{"compound": "diamond cubic Si", "space_group": "Fd-3m", "system": "interstitial Ru, charge 0, spin 1, about Td symmetry, nucleus: Si with 4 Si at 2.35 to 2.36 Å, 4.73 Å from the atom with the most spin, mean of 4 alike", "method": "PBEsol on HSE06 geometries", "net spin on the atom (in its Voronoi cell) [electrons]": -0.001}
{"compound": "4H-silicon carbide", "system": "nearest-neighbor H_i–Mg_Si pair, 4H polytype, charge +1, spin 1, on the quasi-cubic site of Si, about Cs symmetry, nucleus: Si with 4 C at 1.85 to 1.90 Å, 3.74 Å from the atom with the most spin", "method": "DD-PBE0 on HSE06 geometries", "net spin on the atom (in its Voronoi cell) [electrons]": 0.000}